formula  space group  case  method  remark  result
ZB gallium monoarsenide  -  oxygen on the arsenic site complexed with sulfur on the arsenic site, charge +1, spin 1/2, about Cs symmetry, nucleus: As with 4 Ga at 2.43 to 2.46 Å, 6.19 Å from the atom with the most spin  DD-PBE0 on HSE06 geometries  this charge is never the stable one; the isotropic part lacks core polarization  isotropic ⁷⁵As hyperfine coupling a 15.0 MHz; axial ⁷⁵As hyperfine coupling b (A∥ = a + 2b) 4.65 MHz
4H-carborundum  -  vanadium on the silicon site complexed with a fluorine interstitial defect, 4H polytype, charge +1, spin 1/2, on the quasi-cubic site of Si, about C1 symmetry, nucleus: C with 3 Si at 1.82 to 1.87 Å and 1 V at 1.99 Å, 1.99 Å from the atom with the most spin  HSE06  -  isotropic ¹³C hyperfine coupling a -12.6 MHz; axial ¹³C hyperfine coupling b (A∥ = a + 2b) 2.94 MHz; net spin on the atom (in its Voronoi cell) -0.001 electrons; net s spin on the atom (in its PAW sphere) -0.002 electrons; net p spin on the atom (in its PAW sphere) -0.008 electrons
bare CoSi2(111), ending in a Si-Co-Si trilayer  -  ordered monolayer of the carboxylic acid C7H6O2 (R-COOH → RCOO* + ½ H2, R = phenyl), 3.28 molecules per nm², 2 per cell  rev-vdW-DF2  this kind of calculation missed its lab check; such changes were mostly too negative  change in work function on coating -2.32 eV
bare GaSb(110)  -  etch step (*Cl)(*SbH)GaCl2 → the surface without it + GaCl3(g) (GaCl3 leaving; once the site has reacted with 3 HCl), 1.58 nm² cell  r2SCAN+rVV10  not checked against measurements  reaction energy (to the separated products) 1.43 eV
alpha-quartz silicon(IV) oxide  -  boron on the silicon site complexed with germanium on the silicon site, net spin 1 μB at charge -2 and 0 μB at charge -3, in a metastable form at charge -2  r2SCAN + one-dimensional multiphonon theory with HSE06 coupling  it has rearranged away from the named sites; one charge is never the lowest (negative U); the pair isn't bound at some charges; an unsure charge correction; the repulsion is overstated; such values missed their lab check badly, and real capture can be far faster  direct multiphonon capture cross-section at 300 K (electron capture at charge -2) 2.3e-23 cm²
monolayer AgAlP2S6 in the CuInP2S6 structure  -  relaxed from a polar start, dipole pointing up  GGA-PBEsol  not checked against measurements; it has no polar well  valence band maximum relative to the vacuum above -5.773 eV; conduction band minimum relative to the vacuum above -3.738 eV
InGaZnO4  P2/m  N on O's site next to N on O's site, Ga and Zn ordered in rows, charge -1, spin 1/2, on the O site with 2 Ga and 2 Zn at a mean 2.03 Å and the O site with 2 Ga and 2 Zn at a mean 2.03 Å, about C1 symmetry, nucleus: O with 1 Ga at 1.84 Å and 2 Zn at 1.92 to 2.02 Å, 2.83 Å from the atom with the most spin  DD-PBE0 on HSE06 geometries  -  isotropic ¹⁷O hyperfine coupling a -12.3 MHz; axial ¹⁷O hyperfine coupling b (A∥ = a + 2b) -6.89 MHz; net spin on the atom (in its Voronoi cell) 0.037 electrons
amorphous multicomponent oxide with In, Ga and Zn cations in a mole ratio of 3:1:2  -  O atom (bonded to 3 In and 1 Zn; 3.57 Å from the defect) at an O vacancy (charge +2; the missing O was bonded to 4 In; nearest metals In at 2.3 Å, In at 2.4 Å, In at 2.5 Å, In at 2.6 Å and Ga at 3.5 Å)  r²SCAN  such values missed their lab check; a learned potential made the glass  quadrupole coupling C_Q of ¹⁷O -1.78 MHz; field-gradient asymmetry η 0.69
ZnS(110) (B3 structure) with a partially dissociated H2S layer (1:1 with surface Zn, one-third present as SH + H)  -  band of the S-H stretch of weakly hydrogen-bonded SH2 bonded to Zn (the higher in wavenumber of 2 such; one mode per cell) at the reacting site before the step S-H* + HfCl4 → S-HfCl3* + HCl, 1.2 nm² cell  rev-vdW-DF2  -  mean length of the stretching bonds 1.379 Å
wurtzite-type Ga0.67Sc0.33N(0001) capacitor with Ir-terminated IrAl(001) electrodes at zero bias  -  8 cation planes thick, ordered alloy with zigzag chains of the rarer cation, CsCl-type IrAl strained to fit the film, abrupt single-domain model  PBEsol on r2SCAN+rVV10 geometries  the same calculation in HSE06 missed its lab check  electron barrier (interface that the polarization points away from) 1.80 eV; electron barrier (interface that the polarization points toward) 1.62 eV; hole barrier (interface that the polarization points away from) 1.24 eV; hole barrier (interface that the polarization points toward) 1.42 eV
monoclinic zirconium oxide  No. 14  fluorine on the oxygen site complexed with nitrogen on the oxygen site, charge +1, spin 1/2, on the O site with 3 Zr at a mean 2.09 Å and the O site with 3 Zr at a mean 2.09 Å, about C1 symmetry, nucleus: Zr with 5 O at 2.04 to 2.23 Å, 1 F at 2.20 Å and 1 N at 2.20 Å, 2.2 Å from the atom with the most spin  DD-PBE0 on HSE06 geometries  this charge is never the stable one; the isotropic part is numerically unsure by about 3 MHz; the isotropic part lacks core polarization  isotropic ⁹¹Zr hyperfine coupling a 10.3 MHz
the reaction Al(CH3)3* → Al(CH3)2* + CH3* on Al/Ni-terminated NiAl(110) precovered with 3.7 (Cp) per nm²  -  1.64 nm² cell  RPBE//rev-vdW-DF2  this method puts whole depositions too far uphill; it may split as it lands; an adsorbed state may be short-lived  reaction energy (each species adsorbed separately) 0.98 eV
gaseous CI3  -  name: triiodomethyl radical  G0W0@ωB97X-D3(BJ)//ωB97X-D3(BJ)  not checked against measurements  binding energy of occupied level 7 (counted from the highest, with levels of like energy grouped) 13.6 eV; binding energy of occupied level 8 (counted from the highest, with levels of like energy grouped) 17.3 eV; binding energy of occupied level 9 (counted from the highest, with levels of like energy grouped) 18.0 eV; binding energy of occupied level 10 (counted from the highest, with levels of like energy grouped) 21.8 eV; binding energy of occupied level 11 (counted from the highest, with levels of like energy grouped) 24.2 eV; binding energy of occupied level 12 (counted from the highest, with levels of like energy grouped) 24.7 eV
Si(111) with one Br bonded to every outermost Si atom  -  etch step (*Si)3SiBr + Br(g) → (*Si)2SiBr2 + *Si• (Br• breaking the Si-Si back bond), 1.15 nm² cell  r2SCAN+rVV10  not checked against measurements; the product isn't quite the equation's; without the halogen atom's spin-orbit coupling  reaction energy (from the separated reactants to the product, at the best site found) 1.42 eV
activated complex for phosphorus diffusion into the (110) face of IrAl terminated by aluminum and iridium  -  2.0 P atoms/nm², between its most stable site on the surface and that 2.15 to 4.3 Å deep  rev-vdW-DF2  a whole plane shifted sideways, so it may depend on the slab's size; the saddle leads to a state with a displaced host atom  height of P above the clean surface's top atoms -2.49 Å; distance from P to the nearest Ir 2.21 Å; distance from P to the nearest Al 2.31 Å; Bader charge of P -0.24 e
H abstraction from adsorbed Mo((CH3)3CN)2(N(CH3)2)2, giving Mo(CH3C(CH2)(CH3)N)((CH3)3CN)(N(CH3)2)2* and H*, on Mo(110) at a CO precoverage of 4.6 nm⁻²  -  1.75 nm² cell  rev-vdW-DF2  -  C-H distance in the transition state (breaking bond) 1.58 Å; magnitude of the transition state's imaginary frequency (rigid slab) 980 cm-1; net Bader charge on the adsorbate in the transition state -1.50 e; zero-point correction to the forward barrier -0.17 eV